First-principles data

When a loss peak (mostly the O-H stretch of hydrogen-bonded OH bonded to Si; the lower in wavenumber of 2 such) in the infrared difference spectrum (after less before, reacting groups only, field normal to the surface, 20 cm-1 line width) of the step Ge-O-H* + Hf(NMe2)4 → Ge-O-Hf(NMe2)3* + HNMe2 (earlier: GeCl4 binds at O-H and loses Cl as HCl, then H2O replaces the grafted group's Cl with OH, releasing HCl (three times)) on hydroxylated α-cristobalite SiO2(101) (single silanols, 4.9 OH/nm²) (lateral cell size 1.6 nm²) is calculated with r2SCAN+rVV10 (remark: such values missed their lab check in r2SCAN+rVV10; the product may have lower forms), the harmonic vibrational wavenumber ν̃ is 3441 cm-1.